With ωB97X-D3(BJ), we obtain for gaseous Rh(PF3)2⁻ (singlet, anion of: bis(trifluorophosphine)rhodium) a Rh–P distance (center to ligand) of 2.085 Å and a θ(P–Rh–P) of 117 °.